First-principles data

At the r2SCAN meta-GGA level, an O atom (bonded to 4 Zn; 3.67 Å from the defect) at interstitial H (charge -1; as H on metal; nearest metals Zn at 1.6 Å, Zn at 1.8 Å, Zn at 3.1 Å, Zn at 3.2 Å and Ga at 3.3 Å) in a-GaZnO (Ga:Zn = 1:5) (remark: such values missed their lab check; a learned potential made the glass; usually not the lowest form at this charge) shows a quadrupole coupling C_Q of ¹⁷O of 2.04 MHz and a field-gradient asymmetry η of 0.52. At the PBE0-D4//rev-vdW-DF2 level, solid V(C9H18N)4 (C9H18N has SMILES CC(C)(C)C(=[N-])C(C)(C)C) (molecular crystal, space group Pnna, 4 formula units per primitive cell) (remark: the same calculation in rev-vdW-DF2 missed its lab check on differences between like compounds) shows a static sublimation energy (no vibrations) of 134.9 kJ/mol, a sublimation enthalpy at 298 K (estimated as the static energy minus 2RT) of 129.9 kJ/mol and a D4 dispersion part of the static sublimation energy of 173.7 kJ/mol.